DFT results

Within DFT (r2SCAN), the (20-21) face of HoMgGe in P-62m is found to have a surface energy γ of 1.04 J m⁻². The (110) face of Ag2Al2TeSe3 in C2 was studied in r2SCAN+rVV10, where its surface energy γ equals 0.51 J m⁻².